We ran r2SCAN meta-GGA on cubic intermetallic ScNbZn4 (F-43m, no. 216) and found that its interband ε2 (3 eV) is 16 and its interband ε2 (5 eV) is 7.9. We ran r2SCAN+U on BaFe2Nb2(PO4)6 (R3) and found that its volume is 13.7 Å³ per atom. When hexagonal intermetallic Zr3Ti4 (P6_3/m, no. 176) is calculated with r2SCAN meta-GGA, the electrons outside the atoms per formula unit is 0.04. We ran r2SCAN+U on rhombohedral scandium titanium vanadium oxide ScTiV2O6 (R3, no. 146) and found that its mean Bader charge (Sc) is 2.07 e, its mean Bader charge (Ti) is 2.33 e, its mean Bader charge (V) is 1.79 e and its mean Bader charge (O) is -1.33 e. We ran r2SCAN meta-GGA on hexagonal AlHf4C2Se (P-6m2, no. 187) and found that its bulk modulus is 154 GPa. When orthorhombic yttrium chromium sulfide Y2CrS4 (Pca2_1, no. 29) is calculated with r2SCAN meta-GGA, the electron density of states mass is 0.76 m_e, the effective density of conduction states at 300 K is 1.7e+19 per cm³, the distance to the next conduction band of its spin is 0.15 eV, the hole mass is 2.7 m_e, the hole density of states mass is 2.8 m_e and the effective density of valence states at 300 K is 1.2e+20 per cm³. When tetragonal intermetallic Sr2Au3ZnSn4 (P-4m2, no. 115) is calculated with r2SCAN meta-GGA, the interband ε2 (3 eV) is 15 and the interband ε2 (5 eV) is 5.0. When cubic Bi3SbAs4 (Pm-3m, no. 221) is calculated with r2SCAN+rVV10, the electrons per atom (filled shells, Sb 5p) is 2.8, the band centre from the Fermi level (filled shells, Sb 5p) is -3.52 eV, the electrons per atom (filled shells, As 4s) is 1.8, the band centre from the Fermi level (filled shells, As 4s) is -10.63 eV, the electrons per atom (filled shells, As 4p) is 3.6 and the band centre from the Fermi level (filled shells, As 4p) is -2.90 eV.